Computed values

| Compound | Symmetry | Theory | Result |
|---|---|---|---|
| Sc2RhAl8 | P4/mmm | r2SCAN meta-GGA | minimum rhodium–aluminum bond distance d_min 2.49 angstrom; shortest Al–Al distance 2.75 angstrom; minimum scandium–aluminum bond distance d_min 2.89 angstrom |
| CmSi2 | I41/amd | r2SCAN meta-GGA | shortest Si–Si distance 2.35 angstrom; nearest-neighbour distance d(Cm–Si) 3.10 angstrom |
| Au6Pd12Sn | #148 | r2SCAN meta-GGA | shortest Pd–Pd distance 2.79 angstrom; minimum palladium–gold bond distance d_min 2.80 angstrom; minimum palladium–tin bond distance d_min 2.80 angstrom |
| AgCoPtO4 | Imma | r2SCAN+U | minimum cobalt–oxygen bond distance d_min 1.92 angstrom; minimum platinum–oxygen bond distance d_min 2.04 angstrom; minimum silver–oxygen bond distance d_min 2.17 angstrom |
| Hf3Zr6O | Cmc21 | r2SCAN meta-GGA | minimum hafnium–oxygen bond distance d_min 2.24 angstrom; minimum zirconium–oxygen bond distance d_min 2.28 angstrom; shortest Zr–Zr distance 3.15 angstrom; minimum hafnium–zirconium bond distance d_min 3.16 angstrom |
| Pd8Sb2As | C2/m | r2SCAN meta-GGA | minimum palladium–arsenic bond distance d_min 2.49 angstrom; minimum palladium–antimony bond distance d_min 2.62 angstrom |
| Hf2RuTa2 | #139 | r2SCAN meta-GGA | shortest Ta–Ta distance 2.77 angstrom; minimum hafnium–ruthenium bond distance d_min 2.82 angstrom |
| BiSc2Te | #57 | r2SCAN+rVV10 | minimum scandium–bismuth bond distance d_min 2.97 angstrom; minimum scandium–tellurium bond distance d_min 2.97 angstrom |
| Dy3Li4S8Tm | #166 | r2SCAN meta-GGA | minimum thulium–sulfur bond distance d_min 2.70 angstrom; minimum dysprosium–sulfur bond distance d_min 2.72 angstrom; minimum lithium–sulfur bond distance d_min 2.72 angstrom |
| MgRhAl3 | Pnma | r2SCAN meta-GGA | minimum rhodium–aluminum bond distance d_min 2.50 angstrom; minimum magnesium–rhodium bond distance d_min 2.76 angstrom |
| Br9Cs3Mn2Tl | #164 | r2SCAN+U+rVV10 | minimum manganese–bromine bond distance d_min 2.64 angstrom; minimum thallium–bromine bond distance d_min 2.92 angstrom; minimum cesium–bromine bond distance d_min 3.86 angstrom |
| O5PbY2 | #55 | r2SCAN meta-GGA | minimum lead–oxygen bond distance d_min 2.17 angstrom; minimum yttrium–oxygen bond distance d_min 2.32 angstrom |
| Ti3NbCo | C2/m | r2SCAN meta-GGA | minimum titanium–cobalt bond distance d_min 2.56 angstrom; minimum titanium–niobium bond distance d_min 2.79 angstrom |
| O6PuRa2Sr | #14 | r2SCAN meta-GGA | minimum plutonium–oxygen bond distance d_min 2.06 angstrom; minimum strontium–oxygen bond distance d_min 2.46 angstrom; minimum radium–oxygen bond distance d_min 2.78 angstrom |
| PdBr3F | C2/m | r2SCAN meta-GGA | minimum palladium–fluorine bond distance d_min 1.93 angstrom; minimum palladium–bromine bond distance d_min 2.44 angstrom |
| Co3PtN | Pm-3m | r2SCAN meta-GGA | minimum cobalt–nitrogen bond distance d_min 1.90 angstrom; minimum cobalt–platinum bond distance d_min 2.68 angstrom |
| Nb2O7PbRb2 | #44 | r2SCAN meta-GGA | minimum niobium–oxygen bond distance d_min 1.83 angstrom; minimum lead–oxygen bond distance d_min 2.48 angstrom; minimum rubidium–oxygen bond distance d_min 2.85 angstrom |
| In2N3Sr10 | #12 | r2SCAN+rVV10 | minimum strontium–nitrogen bond distance d_min 2.52 angstrom; minimum strontium–indium bond distance d_min 3.60 angstrom |
| C9H11NO5 | #4 | r2SCAN+rVV10 | minimum carbon–hydrogen bond distance d_min 1.09 angstrom; minimum carbon–oxygen bond distance d_min 1.21 angstrom; minimum carbon–nitrogen bond distance d_min 1.36 angstrom |
| Co3Ga | #59 | r2SCAN meta-GGA | shortest Co–Co distance 2.44 angstrom; minimum cobalt–gallium bond distance d_min 2.48 angstrom |
| Ag4CaIn2Sr | #166 | r2SCAN meta-GGA | minimum silver–indium bond distance d_min 2.86 angstrom; minimum calcium–silver bond distance d_min 2.93 angstrom; minimum strontium–silver bond distance d_min 3.21 angstrom |
| Ca7Cd3N2 | #65 | r2SCAN meta-GGA | minimum calcium–nitrogen bond distance d_min 2.33 angstrom; shortest Cd–Cd distance 3.18 angstrom; minimum calcium–cadmium bond distance d_min 3.41 angstrom |
| SeTe | #70 | r2SCAN+rVV10 | minimum tellurium–selenium bond distance d_min 2.53 angstrom |
| SrY2Rh9 | R-3m | r2SCAN meta-GGA | shortest Rh–Rh distance 2.62 angstrom; minimum yttrium–rhodium bond distance d_min 3.01 angstrom; minimum strontium–rhodium bond distance d_min 3.05 angstrom |